First-principles data

O2* → 2 O* on Cp-precovered Rh(111) (1.9 Cp/nm²), 1.57 nm² surface supercell by rev-vdW-DF2 => O–O distance at the transition state (breaking bond) 1.66 Å, modulus of the imaginary harmonic frequency of the transition structure on a rigid slab 395 cm⁻¹, transition-state net Bader charge of the adsorbate -0.99 e, ΔE_ZPE‡ for the forward reaction -0.03 eV